Calculated properties

ωB97X-D3(BJ) run on metathesis reaction YCl3 + AlI3 → YCl2I + AlClI2 in the gas phase finished: length of the newly formed Y–I bond in the first product = 2.77 Å, Mayer bond order of the new Y-I bond in the first product = 1.07, Hirshfeld atomic charge of yttrium in product 1 = 0.80 e